First-principles data

PuKCsBr6 [Cc] by r2SCAN+U -> energy above hull (E_hull) 18 meV atom⁻¹, D_calc 4.40 g/cm3
Rb2CoAgH6 [P-3m1] by r²SCAN -> effective mass of electrons 1.00 m_0
VAgP2O7 [P2_1/c] by r2SCAN+U -> linear pressure coefficient of Eg -10.5 meV/GPa, computed dE_g/d ln V 0.96 eV, computed volume deformation potential of the minimum direct band gap 0.96 eV, logarithmic volume derivative of the magnetic moment 0.10, bulk modulus B 91.5 GPa
Y2Ag2Au [I4/mmm] by r²SCAN -> ρλ figure of merit along the worst transport axis 17.3 ×10⁻¹⁶ Ω m²
TiCs2P4O13 [P-1] by r²SCAN -> linear pressure coefficient of Eg 61.5 meV/GPa, computed dE_g/d ln V -1.53 eV, computed volume deformation potential of the minimum direct band gap -1.60 eV, bulk modulus B 24.9 GPa
AuZnO2 [R-3m] by r²SCAN -> rigidity modulus 41.3 GPa, Young's modulus 114 GPa, Poisson's ratio σ 0.37, D_calc 10.1 g/cm3, bulk modulus B 136 GPa, universal anisotropy factor AU 3.0
C18H33N3O5 [P1] by r2SCAN+rVV10 -> stiffness matrix element C11 27.5 GPa, stiffness matrix element C12 6.6 GPa, stiffness matrix element C13 3.4 GPa, stiffness matrix element C22 16.9 GPa, stiffness matrix element C23 6.2 GPa, stiffness matrix element C33 29.8 GPa
SnZnAu5 [P4/mmm] by r²SCAN -> absorptive part of the interband relative permittivity at 0.5 eV 82, absorptive part of the interband relative permittivity at 0.75 eV 50, absorptive part of the interband relative permittivity at 1 eV 44, absorptive part of the interband relative permittivity at 1.25 eV 36, absorptive part of the interband relative permittivity at 1.5 eV 25, absorptive part of the interband relative permittivity at 2 eV 13
Co3WP6O24 [P1] by r2SCAN+U -> bandgap calculated with spin–orbit coupling (SOC) 0.00 eV
CdAlSbPo [R3m] by r2SCAN+rVV10 -> n-type DOS effective mass 0.052 m_0, effective conduction band density of states (300 K) 2.9e+17 per cm³, energy distance from the lowest conduction band to the next 0.75 eV, mh* 0.40 m_0, mh* (DOS) 1.0 m_0, effective density of states at the valence band edge at 300 K 2.6e+19 per cm³
Hf5NbZn4 [P4/mmm] by r²SCAN -> average volume per atom 18.2 Å3/atom
BeCdSi2As4 [I-4] by GW (G₀W₀@r2SCAN) -> computed Eg^dir 2.06 eV, QP renormalization factor Z_VBM 0.78, QP weight at the CBM 0.78, bandgap calculated with spin–orbit coupling (SOC) 1.85 eV, computed direct band gap with SOC 1.96 eV
RhNb4Ta3 [P4/mmm] by r²SCAN -> rigidity modulus 49.3 GPa, Young's modulus 137 GPa, Poisson's ratio σ 0.39, D_calc 12.1 g/cm3, bulk modulus B 201 GPa, universal anisotropy factor AU 0.10
Ca2Rh3Sb [R-3m] by r²SCAN -> bulk modulus K 118 GPa
MnLaBaN4 [P2_1/m] by r²SCAN -> mean Bader basin volume V_Bader of Ba 25.6 Å3, mean Bader basin volume V_Bader of La 19.0 Å3, mean Bader basin volume V_Bader of Mn 7.4 Å3, mean Bader basin volume V_Bader of N 16.5 Å3
HfBaS3 [R-3] by r2SCAN+rVV10 -> VB1–VB2 splitting 0.03 eV